DFT results

formula, system, method, remark, result
gaseous ZrCl(OH), name: chloro(hydroxo)zirconium, ωB97M-V//ωB97X-D3(BJ), a ground state's spin is unsure, spin multiplicity of the lowest electronic state 3
gaseous IrMe2⁻, anion of: dimethyliridium, ωB97M-V//ωB97X-D3(BJ), a ground state's spin is unsure, spin multiplicity of the lowest electronic state 1
gaseous Ir(PF3)2⁻, anion of: bis(trifluorophosphine)iridium, ωB97M-V//ωB97X-D3(BJ), -, spin multiplicity of the lowest electronic state 1
gaseous HfCl3⁻, anion of: hafnium trichloride, ωB97M-V//ωB97X-D3(BJ), -, spin multiplicity of the lowest electronic state 1
gaseous Rh(Me-amd)(C2H4)⁺, "cation of: (N,N'-dimethylacetamidinato)(ethylene)rhodium", ωB97M-V//ωB97X-D3(BJ), -, spin multiplicity of the lowest electronic state 2
gaseous MoCp(OMe)2⁻, anion of: (cyclopentadienyl)dimethoxomolybdenum, ωB97M-V//ωB97X-D3(BJ), -, spin multiplicity of the lowest electronic state 3
gaseous Ni(CH2CHCH2)Cp, -, ωB97M-V//PBE0-D3(BJ), -, spin multiplicity (2S + 1) of the lowest-energy spin state 1
gaseous Pt(dmae)2, dmae: 2-dimethylaminoethoxo, ωB97M-V//PBE0-D3(BJ), -, "ground-state spin multiplicity, M = 2S + 1 1"
gaseous Pt(OAc)⁺, cation of: (acetato)platinum, ωB97M-V//ωB97X-D3(BJ), -, spin multiplicity of the lowest electronic state 1
gaseous RuF4⁻, anion of: ruthenium tetrafluoride, ωB97M-V//ωB97X-D3(BJ), -, spin multiplicity of the lowest electronic state 4
gaseous Rh(C5Me5)(CO), name: carbonyl(pentamethylcyclopentadienyl)rhodium, ωB97M-V//ωB97X-D3(BJ), a ground state's spin is unsure, spin multiplicity of the lowest electronic state 1
gaseous RuO, -, ωB97M-V//PBE0-D3(BJ), spin-orbit coupling is treated only roughly, "ground-state spin multiplicity, M = 2S + 1 5"
gaseous MnBr(CO)⁻, anion of: bromo(carbonyl)manganese, ωB97M-V//ωB97X-D3(BJ), spin-contaminated; the ion may have a lower form, spin multiplicity of the lowest electronic state 4
gaseous FeCl(CO)2⁻, anion of: dicarbonylchloroiron, ωB97M-V//ωB97X-D3(BJ), spin-contaminated, spin multiplicity of the lowest electronic state 3
gaseous Co(MeCp)(CO)⁺, cation of: carbonyl(methylcyclopentadienyl)cobalt, ωB97M-V//ωB97X-D3(BJ), a ground state's spin is unsure, spin multiplicity of the lowest electronic state 4
gaseous Co(SiH2Cl)(tmeda)Cl, tmeda: tetramethylethylenediamine, ωB97M-V//ωB97X-D3(BJ), -, spin multiplicity M of the ground electronic state 4
gaseous GeCl(OMe), name: chloro(methoxo)germanium, ωB97M-V//ωB97X-D3(BJ), -, spin multiplicity of the lowest electronic state 1
gaseous TaEt⁺, "rearranged, cation of: ethyltantalum", ωB97M-V//ωB97X-D3(BJ), -, spin multiplicity of the lowest electronic state 4
gaseous VEtCl3⁻, anion of: trichloro(ethyl)vanadium, ωB97M-V//ωB97X-D3(BJ), -, spin multiplicity of the lowest electronic state 3
gaseous GaH, -, ωB97M-V//PBE0-D3(BJ), -, "ground-state spin multiplicity, M = 2S + 1 1"
gaseous GeHBr, name: bromogermylene, ωB97M-V//ωB97X-D3(BJ), -, spin multiplicity of the lowest electronic state 1
gaseous Os(OH), name: hydroxoosmium, ωB97M-V//ωB97X-D3(BJ), -, spin multiplicity of the lowest electronic state 4
gaseous NbO(OH)⁻, anion of: hydroxooxoniobium, ωB97M-V//ωB97X-D3(BJ), a ground state's spin is unsure, spin multiplicity of the lowest electronic state 4
gaseous Al(O2CH), name: (formato)aluminium, ωB97M-V//ωB97X-D3(BJ), -, spin multiplicity of the lowest electronic state 1
gaseous GaMeI⁺, cation of: iodo(methyl)gallium, ωB97M-V//ωB97X-D3(BJ), -, spin multiplicity of the lowest electronic state 1
gaseous Ta(OH)3, -, ωB97M-V//PBE0-D3(BJ), -, "ground-state spin multiplicity, M = 2S + 1 1"
gaseous MoH2(SiH3)Cp, -, ωB97M-V//ωB97X-D3(BJ), -, spin multiplicity M of the ground electronic state 3
gaseous Ru(O2CH), name: (formato)ruthenium, ωB97M-V//ωB97X-D3(BJ), -, spin multiplicity of the lowest electronic state 4
gaseous RhCl(CO), name: carbonylchlororhodium, ωB97M-V//ωB97X-D3(BJ), a ground state's spin is unsure, spin multiplicity of the lowest electronic state 3
gaseous Mo(MeCp)(CO)2(NO)⁺, cation of: dicarbonyl(methylcyclopentadienyl)(nitrosyl)molybdenum, ωB97M-V//ωB97X-D3(BJ), -, spin multiplicity of the lowest electronic state 2
gaseous IrMeF2, name: difluoro(methyl)iridium, ωB97M-V//ωB97X-D3(BJ), -, spin multiplicity of the lowest electronic state 3
gaseous RuF⁻, anion of: ruthenium monofluoride, ωB97M-V//ωB97X-D3(BJ), -, spin multiplicity of the lowest electronic state 5